First-principles data

CaAgCdO3 (P-1) / r²SCAN with independent particles and HSE06's gap, where absorption reaches 1 per μm (remark: by direct transitions alone, 0.13 eV above the indirect gap) / photon energy at which absorption reaches 1 per μm 0.82 eV